Simulation summary

VSnSe2S2 [P3m1], -4.5% uniaxial strain along [1-100]
functional: optB88-vdW
calculated band gap: 0.00 eV

β-carborundum, pressurized to 10 GPa
functional: PBE0@PBE
calculated band gap: 2.88 eV
observed: SiC (3C, F-43m) at ambient pressure: band gap 2.4 eV (300 K)